Calculated properties

Formula  Case  Theory  Remark  Br height above the topmost atoms of the clean surface [Å]  off-site displacement of Br [Å]  Br–Si nearest-neighbour distance [Å]  Br–Ti nearest-neighbour distance [Å]  Partial charge on Br from Bader analysis [e]  Maximum host-atom displacement [Å]
single Br-for-Ti substitution 4.2 Å deep in the Si-terminated C49-TiSi₂(021) slab  axes a < c < b, Br relaxes off the site  rev-vdW-DF2  the real surface would probably be partly covered by its own adatoms  -3.73  0.91  2.43  2.73  -0.68  0.64